First-principles data

Within r2SCAN+rVV10, the ligand transfer F* + Al(C2H5)3 → C2H5* + AlF(C2H5)2, which hands C2H5 to a top Al atom (originally bonded to 3 O and 3 F) on α-Al2O3(0001) slab with a fluorinated surface holding 15.3 F per nm² (1.37 nm² surface cell) (remark: not checked against measurements; a surface atom is also pulled from its site; the product has a lower form) is found to have a ΔE_rxn (separated reactants → separated products) of 2.17 eV and a desorption energy of the gaseous reaction product of 1.89 eV.